crystal & space group & system & method & remark & surface energy σ [J/m^2] \\
\hline
HfPtGe & Pnma, orthorhombic & (001) slab, 15.3 Å thick film & WC & doubtful: it includes the strain energy of another functional's geometry & 2.37 \\
Mg$_2$LaZn$_2$Sn$_2$ & R-3m, rhombohedral & (11-20) slab, 11.7 Å thick film & PBEsol & - & 0.73 \\
HfAu5 & Cmmm & (010) surface, 6.0 Å film & r2SCAN & - & 1.04 \\
YIrO4 & P21/c & (001) surface, 10.8 Å film & SevenNet-0 (machine-learned potential) & - & 0.93 \\
PtPd$_2$Te$_6$ & R-3, rhombohedral & (10-10) slab, 8.1 Å thick film & r2SCAN & - & 0.67 \\
Mn$_3$Fe$_2$Co & Cmm2, orthorhombic & (010) slab, 7.9 Å thick film & PBEsol & doubtful & 2.75 \\
Zr4In2N & I41/amd & (110) surface, 7.8 Å film & r2SCAN & - & 1.87 \\
ScPtAgZn & F-43m, cubic & (110) slab, 11.3 Å thick film & MACE-MPA-0 (machine-learned potential) & - & 0.91 \\
TiAg$_4$ & I4/m, tetragonal & (100) slab, 12.8 Å thick film & HSE06 & doubtful: it includes the strain energy of another functional's geometry & 1.54 \\
Ti$_4$Mo & I4/m, tetragonal & (100) slab, 10.7 Å thick film & PBEsol & - & 2.46 \\
CaCuIn$_2$ & Cmcm, orthorhombic & (010) slab, 16.0 Å thick film & HSE06 & doubtful: it includes the strain energy of another functional's geometry & 0.63 \\
La$_5$Ag$_4$ & C2/m, monoclinic & (010) slab, 8.0 Å thick film & vdW-DF-cx & doubtful: it includes the strain energy of another functional's geometry & 1.12 \\
Ag2S3 & Fdd2 & (100) surface, 12.0 Å film & LDA & doubtful: it includes the strain energy of another functional's geometry & 0.51 \\
MgSnGe$_2$O$_6$ & C2/c, monoclinic & (001) slab, 10.7 Å thick film & LDA & doubtful: it includes the strain energy of another functional's geometry & 0.87 \\
TaFeRhZn & F-43m, cubic & (110) slab, 10.6 Å thick film & rMS-RPBEl & doubtful: it includes the strain energy of another functional's geometry & 2.34 \\
rock-salt indium monoselenide & Fm-3m, cubic & (001) slab, 17.4 Å thick film & HSE06 & doubtful: it includes the strain energy of another functional's geometry & 0.20 \\
Pd3AuSn6 & R-3m & (11-20) surface, 4.4 Å film & PET-OMAD-S (machine-learned potential) & - & 0.75 \\
Sr$_2$Sb$_2$Te & I4/mmm, tetragonal & (100) slab, 6.4 Å thick film & HSE06 & doubtful: it includes the strain energy of another functional's geometry & 0.82 \\
Ti$_4$CN$_3$ & P2/c, monoclinic & (010) slab, 12.0 Å thick film & HSE06 & doubtful: it includes the strain energy of another functional's geometry & 2.93 \\
LaYAgAl & F-43m, cubic & (110) slab, 7.8 Å thick film & HSE06 & doubtful: it includes the strain energy of another functional's geometry & 0.96 \\
Bi2S3 & R-3c & (0001) surface, 12.4 Å film & vdW-DF3-opt2 & doubtful: it includes the strain energy of another functional's geometry & 0.46 \\
Sc$_4$Rh$_2$AuCu & R-3m, rhombohedral & (10-10) slab, 4.0 Å thick film & SOGGA & doubtful: it includes the strain energy of another functional's geometry & 1.66 \\
TiVInC & P6$_3$mc, hexagonal & (11-20) slab, 7.6 Å thick film & MACE-MPA-0 (machine-learned potential) & - & 2.05 \\
Ga$_3$AlP$_2$Sb$_2$ & P3m1, trigonal & (11-20) slab, 10.2 Å thick film & PET-OMAD-S (machine-learned potential) & - & 0.47 \\